We ran GGA-PBEsol on Ag2AuCa3PSb2 (Pm) and found that its mixing enthalpy with respect to P-6 Ca3Ag3PSb2 and P-6 Ca3Au3PSb2 is 0.249 meV/atom.
When AgAu2Ca3PSb2 (Pm) is calculated with GGA-PBEsol, the mixing enthalpy with respect to P-6 Ca3Ag3PSb2 and P-6 Ca3Au3PSb2 is 0.064 meV/atom.